compound  case  method  remark  out-of-plane polar cation-anion offset in cation plane 7 [Å]
ferroelectric Pca2_1 HfO2(001) film sandwiched between Mo(110) electrodes under short-circuit conditions  8 cation planes thick, bcc Mo strained to fit the film, abrupt single-domain model, polarization counted from cubic fluorite, with 1/2 O added and 1/2 H added for each outermost cation at its top interface, polarized away from the top interface, planes counted from the interface that the polarization points away from  r2SCAN+rVV10  not checked against measurements  0.31